Sn4La3 in Cmcm, relaxed using the r2SCAN functional, a the shortest axis and c the longest
functional: DFT-r2SCAN
Sharvin conductance per unit area through the (001) plane: 0.226 ×10¹⁵ S/m²
Sharvin conductance per unit area through the (100) plane: 0.207 ×10¹⁵ S/m²
Sharvin conductance per unit area through the (010) plane: 0.148 ×10¹⁵ S/m²
Sharvin conductance per unit area through the (110) plane: 0.205 ×10¹⁵ S/m²
Sharvin conductance per unit area through the (101) plane: 0.211 ×10¹⁵ S/m²
Sharvin conductance per unit area through the (011) plane: 0.176 ×10¹⁵ S/m²

SnCu4Mg in F-43m, structure optimized with r2SCAN
functional: DFT-PBEsol
Sharvin conductance per unit area through the (001) plane: 0.329 ×10¹⁵ S/m²
Sharvin conductance per unit area through the (110) plane: 0.346 ×10¹⁵ S/m²
Sharvin conductance per unit area through the (111) plane: 0.331 ×10¹⁵ S/m²